Calculated properties

β-BaHfP2O8, (0001) in-plane biaxial strain of -1.5%; r2SCAN; strain normal to the (0001) plane: 1.220 %
chalcopyrite CuGaTe2 [I-42d]; HSE12s; volume: 28 Å³ per atom
ordered ScNiGe0.5Si0.5 [No. 187]; PBEsol+U; volume: 15 Å³ per atom
ScTiN [P-6m2]; HSE06; bulk modulus: 140 GPa
Cu2AuBiSe4 [No. 121]; BEEF-vdW; theoretical band gap: 0.0 eV
CoIrAg [No. 107], using the CoNiAg cell parameters; r2SCAN; density of states within about 0.2 eV of the Fermi level: 0.816 states/eV per atom; mean Fermi velocity: 4.064 10⁵ m/s; spin polarisation near the Fermi level: -22.14 %; largest spin moment on one atom: 1.929 μB
La6N4SO [No. 12]; r2SCAN; lowest optical phonon at the zone centre (negative if imaginary): 58.56 cm⁻¹
Ba4PBiO [I4mm], +2.25% shear strain between [100] and [001]; SevenNet-l3i5+D3(BJ) (machine-learned potential); energy relative to the unstrained cell: -1.284 meV/atom; shear stress: -0.009 GPa
LaCu2Au [No. 123]; PET-OMAD-S (machine-learned potential) (remark: doubtful: it relaxed to a cell whose proportions differ from the given one's by over 8%); lowest optical phonon at the zone centre (negative if imaginary): -95.92 cm⁻¹
Ga2Se2Te [No. 109]; r2SCAN; lowest optical phonon at the zone centre (negative if imaginary): 45.01 cm⁻¹; mean electronic relative permittivity: 6.249; long-wavelength refractive index (mean over directions): 2.500; birefringence (extraordinary less ordinary index): -0.095
HfSn4S6Se4 [No. 156]; LDA; theoretical band gap: 0.3 eV
In3NAs2 [No. 156], (10-10) in-plane biaxial strain of -2%; MS0; volume: 24 Å³ per atom